Simulation summary

HF adsorbed on Mo(321); detailed balance with unit sticking on RPBE//rev-vdW-DF2 (remark: the same calculation in rev-vdW-DF2 missed its lab check on binding energies); log10 of the desorption rate constant in s⁻¹ (200 °C): 11.8; log10 of the desorption rate constant in s⁻¹ (300 °C): 12.3; log10 of the desorption rate constant in s⁻¹ (400 °C): 12.6
CH2CHCCH adsorbed on Ru(10-11); detailed balance with unit sticking on RPBE//rev-vdW-DF2 (remark: the same calculation in rev-vdW-DF2 missed its lab check on binding energies); log10 of the desorption rate constant in s⁻¹ (200 °C): -10.8; log10 of the desorption rate constant in s⁻¹ (300 °C): -5.6; log10 of the desorption rate constant in s⁻¹ (400 °C): -2.0
adsorbed NH3 on silicon-terminated MoSi2(10-11) (hexagonal polymorph); detailed balance with unit sticking on r2SCAN+rVV10//rev-vdW-DF2 (remark: the same calculation in rev-vdW-DF2 missed its lab check on binding energies); log10 of the desorption rate constant in s⁻¹ (200 °C): 5.4; log10 of the desorption rate constant in s⁻¹ (300 °C): 7.2; log10 of the desorption rate constant in s⁻¹ (400 °C): 8.4
adsorbed CH3CCH on the Si termination of C49-TiSi2(021) (indexed with a < c < b); detailed balance with unit sticking on RPBE//rev-vdW-DF2 (remark: the same calculation in rev-vdW-DF2 missed its lab check on binding energies); log10 of the desorption rate constant in s⁻¹ (200 °C): 3.7; log10 of the desorption rate constant in s⁻¹ (300 °C): 6.1; log10 of the desorption rate constant in s⁻¹ (400 °C): 7.8